DFT results

r²SCAN+U predicts that Br<sub>6</sub>CsTlU (P-31c) has a density of states effective mass for electrons of 16 m₀, a N<sub>C</sub> (300 K) of 1.7e+21 cm^-3, an energy offset of the next same-spin conduction band of 0.00 eV, a ΔE from CBM to opposite-spin CBM of 0.98 eV, a m<sub>h</sub>* of 5.9 m₀ and a hole density-of-states effective mass of 3.4 m₀.

r²SCAN+rVV10 gives C<sub>12</sub>H<sub>10</sub>CoN<sub>4</sub>O<sub>6</sub>V<sub>2</sub> (P-1) a net magnetic moment μ of 0.00 μB per atom.